Computed values

1. ordered Hg0.5Zn0.5Br2, nanosheet: DFT (PBE) ionization potential 6.82 eV